DFT results

At the PBEsol level, the (10-10) surface of Zr2VN3 [P-3m1] (10.9 Å film) (remark: doubtful) shows an electron work function of 3.37 eV. At the PBE level, the CuInTe$_2$(010) surface [C2/m] (4.1 Å thick) shows an ionisation energy of 5.27 eV. According to mBJ, a neutral Al self-interstitial (Al$_{\mathrm{i}}$) in Al$_4$SiO$_8$ [C2/m] (simulation box of 26 atoms) has a calculated largest energy gap near the Fermi level of 1.960 eV and a calculated energy gap between occupied and unoccupied states of 1.449 eV. Experiment gives undoped Al4SiO8 (mullite, Pbam) a band gap of 7.7 eV (single crystal, electron energy loss). According to PBE+D3(BJ), alpha-HfNCl has an average volume per atom of 19.3 Å³ per atom. At the LDA level, the VCoSi(110) surface [F-43m] (7.7 Å thick) (remark: doubtful: it includes the strain energy of another functional's geometry) shows a surface formation energy of 3.15 J/m2. According to PW91, B$_2$Al$_2$AsPSb$_2$ [R3m] (remark: doubtful: it includes the strain energy of another functional's geometry) has an enthalpy of formation of -0.04 eV/atom. At the PBEsol level, the (100) surface of TaPO5 [P4/nmm] (9.7 Å film) shows a surface formation energy of 1.39 J/m2. At the PBEsol level, the β-ZrSi(010) surface [Cmcm] (10.0 Å thick) shows a DOS within ~0.2 eV of E$_F$ of 0.797 states/eV per atom.